Compound  Space group  Functional  Volume [Å³/atom]
AgRbK₂OI₂  #107  DFT-r2SCAN  34.5